ZrPtGe₂ (space group Pmn2₁) | DFT-PBE | density of states within about 0.4 eV of the Fermi level 0.370 states/eV per atom